ωB97M-V//ωB97X-D3(BJ) run on gas-phase dissociative electron attachment e⁻ + WOCl4(NHMe2) → WCl4(NHMe2) + O⁻ (remark: not checked against measurements) finished: thermochemical threshold energy at 0 K = 4.01 eV
ωB97X-D3(BJ) run on gaseous MnO3Cl, name: chlorotrioxomanganese finished: Hirshfeld charge on the Mn atom = 0.54 e, Hirshfeld charge on each O atom = -0.16 e, Hirshfeld charge on the Cl atom = -0.07 e
DFT (LDA) run on P42/nmc Hf0.5Zr0.5O2 containing 6.25 cation% Al, compensating O vacancies on 1.56% and further uncompensated O vacancies on 1.56% of the O sites, zero external stress, random alloy modelled by one Hf15Zr15Al2O62 SQS (remark: the same calculation in r2SCAN+rVV10 missed its lab check) finished: energy relative to the polar Pca21 phase = 13.7 meV per formula unit
DFT (LDA) run on vacancy-compensated Sc-doped Pca2₁ ZrO2, Sc on 6.25% of cation sites and vacancies on 1.56% of O sites, +1% biaxial strain relative to the polar phase's (111) plane, lowest-energy orientation for this phase, one Zr30Sc2O63 SQS cell (remark: not checked against measurements) finished: shortest edge of the pseudocubic cell = 5.029 Å, middle edge of the pseudocubic cell = 5.064 Å, longest edge of the pseudocubic cell = 5.220 Å
ωB97X-D3(BJ) run on gaseous HO2, name: hydroperoxyl radical finished: harmonic wavenumber (mode 1 of 3 in ascending order) = 1239 cm-1, harmonic wavenumber (mode 2 of 3 in ascending order) = 1459 cm-1, harmonic wavenumber (mode 3 of 3 in ascending order) = 3655 cm-1
hybrid DFT (HSE06) run on wurtzite-type Al0.75Sc0.25N substituted with beryllium on 12.5% of the cation sites and compensating nitrogen vacancies on 4.17% of the nitrogen sites, fully relaxed, single Al30Sc12Be6N46 SQS, single domain (remark: not checked against measurements) finished: elastic constant C11 = 288 GPa, elastic constant C12 = 128 GPa, elastic constant C13 = 99 GPa, elastic constant C33 = 121 GPa, elastic constant C44 = 95 GPa
RPBE//rev-vdW-DF2 run on CCHCHCCHCC adsorbed on the Ru (10-15) facet (remark: the same calculation in rev-vdW-DF2 missed its lab check) finished: formation energy (against CH4(g) and H2(g)) = 8.79 eV
DFT-PBEsol run on vacancy-compensated Ca-doped Pca2₁ Hf0.5Zr0.5O2, Ca on 3.12% of cation sites and vacancies on 1.56% of O sites, (001) growth plane, +1% biaxial strain, disorder represented by a single quasi-random Zr16Hf15CaO63 supercell (remark: not checked against measurements) finished: lattice constant a = 5.297 Å, lattice constant b = 5.089 Å, lattice constant c = 5.044 Å
PBE0-D3(BJ)//ωB97X-D3(BJ) run on electron-induced loss of a singly charged chlorine cation from gas-phase AlCl(NH2) leaving neutral Al(NH2) and 2 free electrons (remark: not checked against measurements) finished: thermochemical threshold energy at 0 K = 16.39 eV
RPBE//r²SCAN+rVV10 run on bare TiN(100), full inhibitor layer of trichloro(propyl)silane (bound by Si(nPr)Cl3 → SiC3H7Cl2* + Cl*), 1.78 nm² cell, 1.7 molecules per nm² (remark: r2SCAN+rVV10 missed its lab check on layers' densities and losses; its electronic state is in doubt) finished: mean reaction energy per molecule = -0.35 eV, reaction energy of putting back the most weakly held molecule = 0.07 eV
r²SCAN+rVV10 run on a-SiOₓ (x = 1.5, Si44O66 model), reaction Si-O + H2O → Si-OH + H-O of one molecule with one Si-O bond, at the saddle point for breaking a typical 1.6 Å bond between the Si under attack (4 O neighbors) and the leaving O (2 Si neighbors, bond angle 156°) (remark: the glass is a bond-switching model; the attacked bond doesn't fully break; a higher saddle may lie on the way) finished: imaginary wavenumber with the rest of the glass held still = 603 cm-1, distance from the attacked Si to the leaving O = 1.80 Å, distance from the attacked Si to the molecule's O = 1.79 Å, distance from the molecule's O to the transferred H = 1.40 Å, distance from the leaving O to the transferred H = 1.10 Å
r²SCAN on HSE06 geometries run on alpha-Al2O3 [R-3c], N on O's site next to N on O's site, charge +2, spin 1, about C1 symmetry, nucleus: N with 1 N at 1.28 Å and 3 Al at 1.94 to 2.25 Å, part of the defect and with the most spin finished: quadrupole coupling eQVzz/h of ¹⁴N = -1.67 MHz, net spin on the atom (in its Voronoi cell) = 0.793 electrons